First-principles data

* Cd3Al3SbAs2Se3 in Cm, No. 8: rSCAN electron effective mass m* 0.11 m_e
* MgCd4Te2Se3 in P1, No. 1: HSE06 electron effective mass m* 0.13 m_e
* aluminum orthoniobate in P2/c, No. 13: BLYP electron effective mass m* 1.51 m_e
* Ca2SnF8 in C2/m, No. 12: MS-B86bl electron effective mass m* 0.85 m_e
* ScTi2TaO8 in I-4m2, No. 119: PBEsol electron effective mass m* 1.01 m_e
* NaYSSe in R3m, No. 160: PBEsol electron effective mass m* 0.51 m_e
* Rb2MgHgF6 in Fm-3m: PBEsol electron effective mass m* 0.56 m_e
* Sr5Ca3N4Se in Cm, No. 8: r2SCAN+D3(BJ)-ATM electron effective mass m* 1.29 m_e
* BePbCd2S4 in I-42m, No. 121: r2SCAN electron effective mass m* 0.51 m_e
* Mg2Zn3SSe4 in R3m, No. 160: r2SCAN+D3(BJ) electron effective mass m* 0.18 m_e
* KSbTe2 in C2/c: PBEsol electron effective mass m* 0.34 m_e
* Ga2TaNbO8 in P2, No. 3: mBEEF electron effective mass m* 1.13 m_e
* Ga3B2P5 in Imm2, No. 44: PBEsol (remark: doubtful: the gap is so narrow that the bands may be inverted) electron effective mass m* 0.32 m_e
* Ba2YAuO6 in Fm-3m, No. 225: r2SCAN (remark: doubtful) electron effective mass m* 0.50 m_e
* LiIrS2 in P-3m1: WC (remark: doubtful) electron effective mass m* 0.42 m_e
* Sn2PbSiO8 in Imm2, No. 44: mBEEF electron effective mass m* 0.20 m_e
* La2Br4ICl in Amm2, No. 38: HISS electron effective mass m* 1.11 m_e
* Cs2BaCl4 in I4/mmm, No. 139: HLE16 (remark: doubtful) electron effective mass m* 1.25 m_e
* BeCu2SiTe4 in I-42m, No. 121: mBEEF electron effective mass m* 0.27 m_e
* CsKNaP in P-3m1, No. 164: r2SCAN electron effective mass m* 0.19 m_e
* Cd2SnS2Te in P3m1: r2SCAN electron effective mass m* 0.28 m_e
* MgPbSeS in I4_1md, No. 109: r2SCAN electron effective mass m* 0.21 m_e
* LiTaRuSn in F-43m, No. 216: r2SCAN electron effective mass m* 0.44 m_e
* CuIrGeS4 in Imma, No. 74: optB88-vdW electron effective mass m* 0.43 m_e
* BaS2O6 in R3, No. 146: HSE06+D3(BJ) electron effective mass m* 0.81 m_e
* Sc2CdO4 in R3m, No. 160: PBEsol electron effective mass m* 0.45 m_e
* Y4O4I3Br in Cm, No. 8: r2SCAN+D3(BJ) electron effective mass m* 1.21 m_e
* Zn4SnGe3N8 in P1, No. 1: PBEsol electron effective mass m* 0.15 m_e
* RbHI2 in I4/mcm: EV93 electron effective mass m* 0.81 m_e
* B4P3N in Imm2: HSE06 electron effective mass m* 0.38 m_e
* Ba2TiPtO6 in Fm-3m, No. 225: r2SCAN (remark: doubtful) electron effective mass m* 0.39 m_e
* Cs2MgC2O6 in R-3m, No. 166: PBEsol electron effective mass m* 0.80 m_e